{"compound": "CaLaAlSn", "space_group": "Amm2", "method": "PET-MAD-S 1.6 (machine-learned potential)", "lowest optical phonon at the zone centre (negative if imaginary) [cm⁻¹]": 95.60}
{"compound": "LiSb3O4Cl2", "space_group": "Amm2", "method": "r²SCAN+D4", "lowest optical phonon at the zone centre (negative if imaginary) [cm⁻¹]": 85.12, "mean electronic relative permittivity": 5.205, "long-wavelength refractive index (mean over directions)": 2.281}
{"compound": "Hf2NbSb", "space_group": "P4/mmm", "method": "PET-OMat-S (machine-learned potential)", "lowest optical phonon at the zone centre (negative if imaginary) [cm⁻¹]": 94.21}
{"compound": "Nb6Ta", "space_group": "I4/mmm", "method": "SevenNet-l3i5 (machine-learned potential)", "lowest optical phonon at the zone centre (negative if imaginary) [cm⁻¹]": 39.55}
{"compound": "KCd2F5", "space_group": "Immm", "method": "PET-MAD-S 1.6 (machine-learned potential)", "lowest optical phonon at the zone centre (negative if imaginary) [cm⁻¹]": 57.83}
{"compound": "Ag2Pt5Zr", "space_group": "I4/mmm", "method": "EAM (force field)", "lowest optical phonon at the zone centre (negative if imaginary) [cm⁻¹]": 53.55}
{"compound": "ordered Sn0.4Ge0.6Se0.6Te0.4", "space_group": "R-3m", "method": "PET-MAD-S 1.6 (machine-learned potential)", "lowest optical phonon at the zone centre (negative if imaginary) [cm⁻¹]": -88.92}
{"compound": "HfZrSi", "space_group": "I4/mmm", "method": "PET-OMat-S (machine-learned potential)", "lowest optical phonon at the zone centre (negative if imaginary) [cm⁻¹]": 92.00}
{"compound": "TlKC2O6", "space_group": "R-3", "method": "MACE-MPA-0+D3(BJ) (machine-learned potential)", "lowest optical phonon at the zone centre (negative if imaginary) [cm⁻¹]": 82.75}
{"compound": "TaBa3S6", "space_group": "C2/m", "method": "MACE-MPA-0 (machine-learned potential)", "lowest optical phonon at the zone centre (negative if imaginary) [cm⁻¹]": -34.67}
{"compound": "ZrRe2Pd9", "space_group": "P4/mmm", "method": "PET-OMat-S (machine-learned potential)", "lowest optical phonon at the zone centre (negative if imaginary) [cm⁻¹]": 70.19}
{"compound": "PdGeF6", "space_group": "R-3m", "method": "DFT-PBEsol", "remark": "doubtful", "lowest optical phonon at the zone centre (negative if imaginary) [cm⁻¹]": -53.03}
{"compound": "NaAlW2O8", "space_group": "P-3m1", "method": "DFT-PBEsol", "lowest optical phonon at the zone centre (negative if imaginary) [cm⁻¹]": 47.93, "mean electronic relative permittivity": 3.161, "onset of strong absorption (10 per μm) [eV]": 4.733, "reflectance at 589 nm [%]": 11.90, "refractive index at 589 nm": 2.054, "extinction coefficient at 589 nm": 0.000, "lab value": "NaAlW2O8 (orthorhombic): refractive index 1.658 (at 589 nm, least principal value)"}
{"compound": "NbCu2Co", "space_group": "P4/mmm", "method": "hybrid DFT (HSE06)", "lowest optical phonon at the zone centre (negative if imaginary) [cm⁻¹]": 102.6}
{"compound": "TaBa2GeO6", "space_group": "P4/mmm", "method": "MACE-MPA-0 (machine-learned potential)", "lowest optical phonon at the zone centre (negative if imaginary) [cm⁻¹]": -174.9}
{"compound": "MoHfSi2C4", "space_group": "P3m1", "method": "DFT-PBEsol", "lowest optical phonon at the zone centre (negative if imaginary) [cm⁻¹]": 49.91}
{"compound": "ZnCuPdLa", "space_group": "R3m", "method": "DFT-PBEsol", "lowest optical phonon at the zone centre (negative if imaginary) [cm⁻¹]": 86.83}
{"compound": "Al3Fe2Ru", "space_group": "P4/mmm", "method": "DFT-PBEsol", "lowest optical phonon at the zone centre (negative if imaginary) [cm⁻¹]": 148.8}
{"compound": "ScTiPd", "space_group": "P-62m", "method": "PET-OMat-S (machine-learned potential)", "lowest optical phonon at the zone centre (negative if imaginary) [cm⁻¹]": 70.59}
{"compound": "InZr2", "space_group": "Cmcm", "method": "DFT (r2SCAN)", "lowest optical phonon at the zone centre (negative if imaginary) [cm⁻¹]": 56.63}
{"compound": "MnBa2SeO6", "space_group": "P4/mmm", "method": "MACE-MPA-0 (machine-learned potential)", "remark": "not the ground state", "lowest optical phonon at the zone centre (negative if imaginary) [cm⁻¹]": -473.5}
{"compound": "SnZn2PbS4", "space_group": "Pmmm", "method": "PET-MAD-S 1.6 (machine-learned potential)", "lowest optical phonon at the zone centre (negative if imaginary) [cm⁻¹]": -139.9}
{"compound": "C2H5N7O4", "space_group": "P21/c", "method": "CHGNet 0.3.0+D3(BJ) (machine-learned potential)", "remark": "doubtful: it relaxed to a cell whose proportions differ from the given one's by over 8%", "lowest optical phonon at the zone centre (negative if imaginary) [cm⁻¹]": 20.98}
{"compound": "InZn2Sb2", "space_group": "I4/mmm", "method": "MACE-MPA-0 (machine-learned potential)", "lowest optical phonon at the zone centre (negative if imaginary) [cm⁻¹]": 22.05}